* Ca2RuCu3Ge4 (P-4m2): r2SCAN reflectance at 450 nm 45 %, reflectance at 550 nm 60 %, reflectance at 633 nm 62 %, reflectance at 650 nm 64 %
* Sr2Rh3PdAs4 (P-4m2): r2SCAN reflectance at 450 nm 37 %, reflectance at 550 nm 47 %, reflectance at 633 nm 50 %, reflectance at 650 nm 53 %
* VWRh2 (P4/mmm): r2SCAN reflectance at 450 nm 61 %, reflectance at 550 nm 67 %, reflectance at 633 nm 64 %, reflectance at 650 nm 63 %
* Ba3Rh2Ga9 (Immm): r2SCAN reflectance at 450 nm 49 %, reflectance at 550 nm 52 %, reflectance at 633 nm 54 %, reflectance at 650 nm 55 %
* BaMg11Al (C2/m): r2SCAN reflectance at 450 nm 81 %, reflectance at 550 nm 81 %, reflectance at 633 nm 81 %, reflectance at 650 nm 80 %
* Pd2RhSb (F-43m): r2SCAN reflectance at 450 nm 44 %, reflectance at 550 nm 52 %, reflectance at 633 nm 61 %, reflectance at 650 nm 62 %
* ordered Zr3In0.25Al0.75 (P4/mmm): r2SCAN reflectance at 450 nm 57 %, reflectance at 550 nm 58 %, reflectance at 633 nm 53 %, reflectance at 650 nm 54 %
* Ni3Ge (P6_3/mmc): r2SCAN reflectance at 450 nm 52 %, reflectance at 550 nm 60 %, reflectance at 633 nm 60 %, reflectance at 650 nm 62 %
* Ta6PtSn (Pm-3): r2SCAN reflectance at 450 nm 54 %, reflectance at 550 nm 63 %, reflectance at 633 nm 65 %, reflectance at 650 nm 64 %
* LiHfAl6 (P4/mmm): r2SCAN reflectance at 450 nm 69 %, reflectance at 550 nm 64 %, reflectance at 633 nm 59 %, reflectance at 650 nm 59 %
* Ca2Y2Pd3 (R-3m): r2SCAN reflectance at 450 nm 40 %, reflectance at 550 nm 60 %, reflectance at 633 nm 62 %, reflectance at 650 nm 61 %
* ScHfRhGa (P4mm): r2SCAN reflectance at 450 nm 48 %, reflectance at 550 nm 50 %, reflectance at 633 nm 52 %, reflectance at 650 nm 53 %
* Mg8Au2In3 (Cmmm): r2SCAN reflectance at 450 nm 67 %, reflectance at 550 nm 70 %, reflectance at 633 nm 75 %, reflectance at 650 nm 75 %
* ScCoPtIn (F-43m): r2SCAN reflectance at 450 nm 42 %, reflectance at 550 nm 47 %, reflectance at 633 nm 47 %, reflectance at 650 nm 49 %
* Y4Rh2Ga (R-3m): r2SCAN reflectance at 450 nm 38 %, reflectance at 550 nm 44 %, reflectance at 633 nm 46 %, reflectance at 650 nm 49 %
* CaLaPtCu (F-43m): r2SCAN reflectance at 450 nm 40 %, reflectance at 550 nm 53 %, reflectance at 633 nm 43 %, reflectance at 650 nm 42 %